Simulation summary

Formula & Functional & Remark & Result \\
\hline
amorphous Si79N11H10 at 2.283 g/cm³ & r2SCAN+rVV10 & a learned potential made the glass & tensile modulus 111 GPa; mean bond distance 2.245 Å; formation energy per atom 0.0497 eV per atom; scalar pressure -0.076 GPa \\
amorphous Si$_{0.289}$C$_{0.578}$N$_{0.133}$:H (17 at.% H, mass density 2.018 g cm⁻³) & r2SCAN+rVV10 & a learned potential made the glass & tensile modulus 126 GPa; average coordination number 3.39; mean bond distance 1.729 Å; formation energy per atom 0.122 eV per atom; scalar pressure -2.5 GPa \\
amorphous SiC$_{1.421}$N$_{0.211}$ (mass density 2.042 g cm⁻³) & r2SCAN+rVV10 & a learned potential made the glass & tensile modulus 127 GPa; mean bond distance 1.822 Å; formation energy per atom 0.390 eV per atom; scalar pressure -4.9 GPa \\
amorphous Si:H (22 at.% H, mass density 1.962 g cm⁻³) & r2SCAN+rVV10 & a learned potential made the glass & tensile modulus 74.9 GPa; average coordination number 4.00; mean bond distance 2.359 Å; formation energy per atom 0.221 eV per atom; scalar pressure -0.22 GPa \\
amorphous silicon (mass density 2.285 g cm⁻³) & r2SCAN+rVV10 & a learned potential made the glass & tensile modulus 119 GPa; average coordination number 3.97; mean bond distance 2.359 Å; formation energy per atom 0.252 eV per atom; scalar pressure -0.34 GPa \\
amorphous SiB$_{0.081}$C$_{0.371}$N$_{0.161}$ (mass density 2.664 g cm⁻³) & r2SCAN+rVV10 & a learned potential made the glass & tensile modulus 185 GPa; mean bond distance 2.031 Å; formation energy per atom 0.0580 eV per atom; scalar pressure -2.3 GPa \\
amorphous SiB$_{0.265}$C$_{0.824}$N$_{0.853}$ (mass density 2.743 g cm⁻³) & r2SCAN+rVV10 & a learned potential made the glass & tensile modulus 253 GPa; average coordination number 3.54; mean bond distance 1.755 Å; formation energy per atom -0.339 eV per atom; scalar pressure -4.5 GPa \\
amorphous Si68H32 at 1.885 g/cm³ & r2SCAN+rVV10 & a learned potential made the glass & tensile modulus 59.8 GPa; average coordination number 4.00; mean bond distance 2.351 Å; formation energy per atom 0.199 eV per atom; scalar pressure 0.12 GPa \\